Calculated properties

Crystal  Case  Functional  Remark  Result
Ru(0001)-(2×2) with 0.25 ML of O in hcp sites  C atom (bonded to 2 H, N and C; C-N 1.46 Å, C-C 1.53 Å; one of 3 alike) of intact adsorbed Hf(NEtMe)4, 0.57 nm⁻² coverage  r2SCAN ΔSCF on r2SCAN+rVV10 geometries  not checked against measurements  initial-state part of the C 1s shift (relative to C bonded to 2 H, N and C in gaseous Hf(NEtMe)4, after adding the adsorbate-free surface's work function) 1.77 eV
bare Mo(110)  C atom (bonded to 3 H and C; C-C 1.51 Å; one of 3 alike) of intact adsorbed Hf(OEt)4, coverage 0.65 per nm²  r2SCAN ΔSCF on r2SCAN+rVV10 geometries  not checked against measurements  initial-state part of the C 1s shift (relative to C bonded to 3 H and C in gaseous Hf(OEt)4, after adding the adsorbate-free surface's work function) 1.24 eV
bare TiN(100) surface  C atom (in C4H10Ga; bonded to 3 H and C; one of 2 alike) of the adsorbed product of the step GaEt3 → GaEt2* + Et*, 0.86 nm⁻² coverage  r2SCAN ΔSCF on r2SCAN+rVV10 geometries  not checked against measurements; the product may have lower forms  initial-state part of the C 1s shift (relative to C bonded to 3 H and C in gaseous GaEt3, after adding the adsorbate-free surface's work function) -0.49 eV
bare Cu2O(111)  C atom (bonded to 2 C and N) of intact adsorbed aniline, coverage 0.81 per nm²  r2SCAN ΔSCF on r2SCAN+rVV10 geometries  not checked against measurements; another termination may be more stable; the surface is metastable, as it has a lower form; includes a rearrangement of the slab  initial-state part of the C 1s shift (relative to C bonded to N and 2 C in gaseous aniline) 1.57 eV